Computed values

Calculations on the reaction Si2H6* → SiH3SiH2* + H* on Si-terminated CoSi2(111) precovered with 1.8 PF3 per nm² (1.12 nm² cell) with rev-vdW-DF2 (remark: this method missed its lab check on clean surfaces' barriers; the barrier may be far too high, as the top wasn't joined to the reactant; no saddle, as the path falls straight to the products) yield an E_max(proposed path) − E(adsorbed reactant) of 0.36 eV. With r2SCAN meta-GGA, we obtain for the H_i-O_N associate in AlN (net spin 0 μB at charge +2 and 1 μB at charge +1, in a metastable form at charge +2) (remark: one charge is never the lowest (negative U); the pair isn't bound at some charges; this method missed its lab check) a (2+/+) level relative to the valence band maximum of 2.63 eV and a (2+/+) level's depth below the conduction band minimum of 2.27 eV. Calculations on a surface Ti atom (bonded to 5 O, and to O of the adsorbate; 0.7 Å below the adsorbate-free surface's top heavy atom) beside intact adsorbed EtCOOH on bare anatase-phase TiO2 (101) substrate (coverage 0.86 per nm²) with PBEsol ΔSCF on r2SCAN+rVV10 geometries (remark: less sure for a transition metal in a compound) yield a XPS chemical shift of Ti 2p3/2 from the substrate component of 0.12 eV. Calculations on the reaction Rh(Cp)* → Rh(cyclo[CCHCHCHCH])* + H* on Rh(100) with harmonic transition-state theory on r2SCAN+rVV10//rev-vdW-DF2 (remark: the same calculation in rev-vdW-DF2 missed its lab check on barriers; an adsorbate's ring lies on the surface, and has nearly left its metal) yield a log10 of the site-normalized backward rate constant in s⁻¹ at unit coverages, 300 °C of 3.9. With RPBE, we obtain for orthorhombic NiGe (Pnma) (MnP-type structure, axes b < a < c, in tension along [100], other stresses relaxed) (remark: not checked against measurements) a critical engineering strain ε_c at peak tensile stress of 25 %. Calculations on hexagonal TaN (P-62m) (ε-phase structure, in shear on (11-20) along [0001], other stresses relaxed) with r2SCAN meta-GGA (remark: this method missed its lab check) yield an ideal shear strength (first maximum of the true stress) of 26.4 GPa and a ratio of ideal shear strength to shear modulus of 0.129. With rev-vdW-DF2, we obtain for RhCl* on Al/Rh-terminated RhAl(110) precovered with 4.9 I*/nm² (1.01 nm² cell) (remark: this method missed its lab check on clean surfaces) a formation energy referenced to solid Rh and gas-phase HCl and H2 of -0.42 eV and an adsorption energy penalty vs. the clean surface (positive = weaker binding) of -0.27 eV. Calculations on the etch step (*O)3Si(CH3) + HF(g) + H2O(g) → (*O)3SiF + CH4(g) + H2O(g) (HF replacing CH3, with H2O as the proton's relay) on α-cristobalite SiO2(101) surface with 4.9 single silanols/nm² (1.63 nm² cell) with r2SCAN+rVV10 yield a zero-point contribution to the pre-reaction co-adsorption energy of the two molecules of 0.19 eV. With r2SCAN+rVV10, we obtain for the band of the rock of NH2 bonded to Si (the 3rd highest in wavenumber of 3 such; one mode per cell) at the reacting site after the step N-H* + Hf(NEtMe)4 → N-Hf(NEtMe)3* + HNEtMe on β-Si3N4(0001) covered with NH2 (6.0 nm⁻²) and NH (6.0 nm⁻²) (1.5 nm² cell) (remark: not checked against measurements; the product may have lower forms) an infrared intensity I_⊥ (per cell, field perpendicular to the surface plane) of 0.3 km/mol. Calculations on the S_O-N_O associate in monoclinic HfO2 (P21/c) (charge 0, spin 1/2, on the O site with 4 Hf at a mean 2.20 Å and the O site with 3 Hf at a mean 2.08 Å, about C1 symmetry, nucleus: Hf with 6 O at 2.04 to 2.27 Å and 1 S at 2.43 Å, 4.15 Å from the atom with the most spin) with PBEsol on HSE06 geometries (remark: this charge is never the stable one; the isotropic part lacks core polarization) yield an isotropic hyperfine coupling constant of ¹⁷⁷Hf of 18.5 MHz and a dipolar ¹⁷⁷Hf hyperfine coupling constant T (A∥ = a_iso + 2T) of 2.07 MHz. With rev-vdW-DF2//r2SCAN+rVV10, we obtain for the etch step (*Si)2(*SiH)SiBr + Br2(g) → (*Si)(*SiH)SiBr2 + *SiBr (Br2 breaking the Si-Si back bond) on Si(100)-(2×1), with one H on each dimer atom (1.18 nm² cell) (remark: not checked against measurements) an adsorption energy E_ads before reaction (negative = exothermic) of -0.42 eV and an energy of the product state with respect to the non-interacting reactants of -0.88 eV. Calculations on a Ga atom (bonded to 3 N at 1.96 to 2.00 Å; 0.0 Å from the defect's centre; 0.7 Å into the GaN from the interface at the Ga face (0001) of GaN) at a Ga dangling bond (backed by three N) (charge 0; spin moment 1 μB; 0.7 Å into the GaN from the interface at the Ga face (0001) of GaN) in a stack of SiO2 on the polar faces of GaN with PBEsol ΔSCF on HSE06 geometries (remark: atoms' shifts narrowly missed their lab check; one small model of the interface) yield a Ga 2p initial-state shift with respect to the average binding energy in the interior of the GaN without the defect of -0.26 eV and a final-state contribution to the Ga 2p binding-energy shift relative to the mean line inside defect-free GaN of -0.17 eV. With r2SCAN meta-GGA, we obtain for hexagonal ZnO (P63mc) (wurtzite structure, under a constant hydrostatic tension of 2 GPa, in tension along [2-1-10], other stresses relaxed, stress and strain counted from the hydrostatic state) an enthalpy change ΔH at a tensile strain of 1% of 0.5 meV atom⁻¹, an enthalpy change ΔH at a tensile strain of 2.5% of 2.9 meV atom⁻¹, an enthalpy change ΔH at a tensile strain of 5% of 11.1 meV atom⁻¹, an enthalpy change ΔH at a tensile strain of 7.5% of 24.3 meV atom⁻¹, an enthalpy change ΔH at a tensile strain of 10% of 41.9 meV atom⁻¹ and an enthalpy change ΔH at a tensile strain of 12.5% of 63.3 meV atom⁻¹. With r2SCAN on HSE06 geometries, we obtain for Ti on Si's site next to interstitial O in 4H-SiC (P63mc) (4H polytype, charge +1, spin 1/2, on the quasi-cubic site of Si, about Cs symmetry, nucleus: Si with 4 C at 1.84 to 1.88 Å, 1.84 Å from the atom with the most spin, mean of 2 alike) (remark: the isotropic part lacks core polarization) a Fermi-contact hyperfine coupling a for silicon-29 of 23.0 MHz and an axial spin-dipolar term b of the ²⁹Si A-tensor (A∥ = a_iso + 2b) of -0.74 MHz. Calculations on a Zn atom (bonded to 4 O; 2.56 Å from the defect) at interstitial H (charge +1; as a hydroxyl; nearest metals Zn at 2.3 Å, Zn at 2.6 Å, In at 2.7 Å, Ga at 2.7 Å and Zn at 2.7 Å) in a-InGaZnO4 obtained at a quenching rate of 270 K ps⁻¹ with r2SCAN meta-GGA (remark: such values missed their lab check; a learned potential made the glass; the sign means little, as η is near 1) yield a ⁶⁷Zn NMR quadrupolar coupling parameter C_Q of 43.8 MHz and an EFG asymmetry parameter η of 1. With RPBE//rev-vdW-DF2, we obtain for HN(CH3)2 adsorbed on the ScSi (010) face terminated by scandium and silicon (c axis shortest, b axis longest) (remark: the same calculation in rev-vdW-DF2 missed its lab check on binding energies) a Gibbs free energy change on adsorption (harmonic) at 200 °C and 10 Pa of 0.71 eV, a Gibbs free energy change on adsorption (harmonic) at 300 °C and 10 Pa of 0.95 eV and a Gibbs free energy change on adsorption (harmonic) at 400 °C and 10 Pa of 1.19 eV. With r2SCAN meta-GGA, we obtain for the Sr_Al defect in CuAu-ordered Ga0.5Al0.5As (P-4m2) (an ordered alloy) a closest strontium–arsenic distance, charge state 0 of 2.84 Å, a Sr displacement from the ideal lattice site, charge state 0 of 0.53 Å, a closest strontium–arsenic distance, charge state -1 of 2.87 Å and a Sr displacement from the ideal lattice site, charge state -1 of 0.61 Å. With DFT (PBEsol), we obtain for the band of the umbrella of CH3 bonded to Si (2 modes per cell) at the reacting site after the step O-H* + O-SiMe2(NMe2)* → (O)2SiMe2* + HNMe2 (earlier: SiMe2(NMe2)2 binds at O-H and loses NMe2 as HNMe2) on OH-terminated α-Al2O3(0001) with 15.3 bridging OH nm⁻² (1.4 nm² cell) (remark: not checked against measurements; the product may have lower forms; rough, from few k-points) a per-cell infrared absorption intensity summed over x and y in the surface plane of 43 km/mol. Calculations on InSb (F-43m) with Sn on 6.25% of the In sites (9.0×10²⁰ cm⁻³) (periodic array of neutral dopants, at the undoped r2SCAN+rVV10 lattice, no spin-orbit coupling) with HSE06 on r2SCAN geometries (remark: not checked against measurements; the mass is rough, as the band is strongly mixed) yield a relative band velocity at E_F (doped/undoped, with the dopant-array band-folding correction) of 1.01. Calculations on interstitial B at the coincidence interface of tetragonal MoSi2(110) with bcc Ta(110) (one solute atom per 1.06 nm², matched at 3:7 surface cells, rotated by 24.7°, Ta strained by 1.4% and -3.1%) with r2SCAN meta-GGA (remark: not checked against measurements; an idealized interface, with no sites tried inside the Ta; the conductor would break within itself first) yield a free-surface segregation energy from an interstitial site in bulk MoSi2 (negative if bound) (solute on the Ta fracture surface) of -2.33 eV. With rev-vdW-DF2, we obtain for AlCl3 adsorbed on the PF3-precovered Al-terminated RuAl(100) surface (1.9 PF3/nm²) (1.07 nm² cell) (remark: this method missed its lab check on clean surfaces) an adsorption energy E_ads (negative = bound) of -2.47 eV and an adsorption energy penalty vs. the clean surface (positive = weaker binding) of 0.07 eV. With DD-RSH-CAM, we obtain for the C_N defect in monoclinic Al7BN8 (Cm) (an ordered alloy, on the 2a site with 1 B + 3 Al neighbours at a mean 1.83 Å) a closest carbon–nitrogen distance, charge state +5 of 1.16 Å and a C displacement from the ideal lattice site, charge state +5 of 2.51 Å. Calculations on the Sr_Zr-Al_Zr associate in monoclinic ZrO2 (P21/c) (charge -3) with r2SCAN meta-GGA yield a Q_O (Bader, single atom at r = 3.1 Å from the defect centre) of -1.42 e, a Q_O (Bader, single atom at r = 3.2 Å from the defect centre) of -1.35 e, a q_Bader(O) averaged over 2 atoms 3.3 Å from the defect center of -1.29 e, a Q_O (Bader, single atom at r = 3.4 Å from the defect centre) of -1.43 e, a Q_O (Bader, single atom at r = 3.5 Å from the defect centre) of -1.30 e and a Q_O (Bader, single atom at r = 3.8 Å from the defect centre) of -1.42 e. Calculations on an O atom (bonded to 1 In, 2 Ga and 1 Zn; to 1 In, 1 Ga and 1 Zn without the defect; 3.75 Å from the defect) at interstitial H (charge -1; as a hydroxyl; nearest metals Ga at 2.6 Å, Ga at 2.6 Å, Ga at 2.8 Å, Ga at 3.4 Å and Zn at 3.4 Å) in In-Ga-Zn oxide (amorphous, 2:3:1 metal atomic ratio) with r2SCAN meta-GGA (remark: not checked against measurements; a learned potential made the glass; it may ionize in a larger cell; metals trap two of the electrons, and in HSE06 such forms are almost never as stable as charge +1; without the cell's charged background, about 0.2 eV higher per unit of positive charge; with the core hole its sign may differ) yield an initial-state O 1s binding energy relative to the average for oxygen in the defect-free film of 0.30 eV and an initial-state O 1s core-level binding energy shift relative to the same atom in the defect-free structure of 0.47 eV.